compound & symmetry & method & result \\
\hline
Mn2CrTaO6 & R32 & r²SCAN+U & largest atomic magnetic moment 4.10 Bohr magnetons; magnetic polarization J 0.00 T; magnetic energy difference ΔE = E$_{other}$ − E$_{FM}$ (lowest-energy other order) -43.5 meV per magnetic atom \\
(105) BiCu$_2$SbSe$_4$ surface & Pmn2$_1$, orthorhombic & r²SCAN+D4 & γ$_{surf}$ 0.40 J/m^2 \\
Mo$_2$O$_5$Tl & C2/m, monoclinic & r2SCAN & incompressibility 75 GPa \\
CsPt$_{50}$ & I4/m, tetragonal & r2SCAN & ρ$_{calc}$ 20.60 g/cm^3; ΔE vs. competing phases 118 meV atom⁻¹; crystal binding energy relative to isolated atoms 5.48 eV/atom; electronic density of states at the Fermi level N(E$_F$) 1.63 per eV per atom \\